DFT results

When fluorinated monoclinic HfO2 (001) surface with 7.6 F in bridging sites per nm², after 1.9 HF per nm² adsorbed (1.05 nm² cell) is calculated with r2SCAN+rVV10 (remark: from a provisional projection; the starting surface has a lower form), the mean ICOHP of the intact O–Hf back bonds before modification, for surface O bonded to 1 H of the added atoms is -7.29 eV and the mean ICOHP of the intact O–Hf back bonds after modification, for surface O bonded to 1 added H is -4.91 eV.
We ran HSE06-D3(BJ)//r2SCAN+rVV10 on the reaction H* → H(g) (desorption of a radical) at a surface Ga atom on H-covered GaN(0001) (H on three top atoms in four, 1.05 nm² cell) (remark: not checked against measurements) and found that its energy of desorption is 3.58 eV.
When the gas-phase ligand exchange AlF3 + Al(CH3)3 → Al(CH3)F2 + Al(CH3)2F is calculated with CCSD(T)//ωB97X-D3(BJ) (remark: not checked against measurements), the ΔH_rxn at 298 K is -34.2 kJ mol⁻¹.
When a complex of a N substitutional on O and a N substitutional on O in B4 zinc(II) oxide (charge +1, spin 1/2, about C1 symmetry, nucleus: O with 4 Zn at 1.92 to 1.98 Å, 3.82 Å from the atom with the most spin) is calculated with HSE06 hybrid DFT (remark: this charge is never the stable one), the isotropic ¹⁷O hyperfine constant A_iso is -15.3 MHz, the anisotropic ¹⁷O hyperfine coupling constant b (A∥ = a + 2b) is -2.67 MHz, the net unpaired spin inside the atomic Voronoi polyhedron is 0.016 electrons, the local s-channel spin population (PAW-sphere projection) is 0.002 electrons and the p-orbital spin population in the atom's PAW sphere is 0.012 electrons.
When gaseous PtI4 (name: platinum tetraiodide) is calculated with ωB97M-V//ωB97X-D3(BJ), the weight of I-centered 5p orbitals in the vertical-ionization hole orbital is 90 %, the weight of Pt-centered 5d orbitals in the vertical-ionization hole orbital is 10 % and the root-mean-square (RMS) radius of the orbital from which the electron is removed in vertical ionization is 2.8 Å.
We ran DFT (PBEsol) on polar orthorhombic (Pca21) ZrO2 with 12.5% Ge on the cation sites, the dopants clustered on neighbouring sites (stress-free, Zr28Ge4O64 cell, single domain, axis 1 the long one and 3 along the polarization as counted from fluorite) (remark: not checked against measurements) and found that its clamped-film piezoelectric coefficient d33,f along c is -5.18 pm/V.
When InGaZnO4 (R3m) with Hf on 25% of the Ga sites (3.1×10²¹ cm⁻³) (crystal with Ga and Zn in separate layers, periodic array of neutral dopants, at the undoped r2SCAN lattice, no spin-orbit coupling) is calculated with LAK on r2SCAN geometries (remark: not checked against measurements), the Fermi level position above the conduction band edge of the undoped host in the rigid-band approximation (RBA) at the same electron count is 1.952 eV and the rigid-band density of states at the Fermi level of the undoped host at the same electron concentration is 3.4e+21 per eV per cm³.
When the reaction O-Hf(C5H5)(NMe2)2* + H → O-Hf(C5H5)(NMe2)(NMeCH2)* + H2 (hydrogen abstraction by a radical; following O-H* + HfCp(NMe2)3 → O-Hf(C5H5)(NMe2)2* + HNMe2; the grafted Hf is bonded to one O of the surface) on α-cristobalite SiO2(101) with 4.9 single silanols per nm² (1.63 nm² cell) is calculated with RPBE//r2SCAN+rVV10 (remark: not checked against measurements), the E_ads before reaction (negative = bound) is 0.05 eV, the energy change on going from the separated reactants to the separated products is -0.74 eV, the E_rxn with the gaseous product still adsorbed, relative to the separated reactants is -0.71 eV and the E_des (product) is -0.02 eV.
We ran r2SCAN meta-GGA on the perfect a/2⟨110⟩ edge dislocation with a ⟨110⟩ line on {001} in AlAs (aluminium arsenide) (F-43m, No. 216) (Burgers vector 1/2⟨110⟩, line along ⟨110⟩, glide plane (001), core structure: 5/7 ring, dipole array with cores 20 Å apart) (remark: the same calculation in HSE06 missed its lab check; the crystal between the cell's cores is strongly sheared) and found that its energy of the highest occupied state above the bulk valence band maximum, taken over both cores, for a bulk band gap of 1.81 eV is 0.64 eV and its lowest unoccupied level relative to the bulk VBM (over both cores, bulk band gap 1.81 eV) is 1.54 eV.
When thermal ALD of Al3Ta on Al-terminated Al3Ta(110) from Ta((CH3)3CN)(N(CH3)2)3, then AlH3(N(CH3)3) (doses: 10 Pa for 2 s then 100 Pa for 10 s, with 5 s purges) is calculated with a mean-field microkinetic model on r2SCAN+rVV10//rev-vdW-DF2 (worse than guessing on published processes) (remark: this model missed its lab check; growth from the precursor alone may be false; the model has no sink for the precursor's carbon, so any that stays limits growth; some by-products' volatility is assumed; saturation is unsure, as dense layers rebuild the surface; the cycles deposit an excess of the co-reactant's metal, off the film's composition; the co-reactant alone keeps depositing its own metal), the net GPC (Al, 400 °C) is 380000 atoms/nm² and the net GPC (Ta, 400 °C) is 2.0 atoms/nm².
When wurtzite GaN with 12.5% Mg and 4.17% Mo on the cation sublattice (stress-free, one quasi-random Ga40Mg6Mo2N48 cell) is calculated with r2SCAN+rVV10 (remark: not checked against measurements), the stiffened longitudinal acoustic velocity along c is 7.68 km/s.
We ran ωB97M-V//ωB97X-D3(BJ) on the gas-phase dissociation BF3(OH2)⁺ (in loosely held pieces) → BF3 + H2O⁺ (remark: not checked against measurements) and found that its energy change on dissociation at 0 K is 0.68 eV.